First-principles data

- WN [Pm-3m], Os migration by the interstitial mechanism: PBEsol on r2SCAN geometries (remark: not checked against measurements; a lower, disordered structure isn't counted) energy cost of the true interstitial over the most stable form, where it replaces a host atom on its site 0.49 eV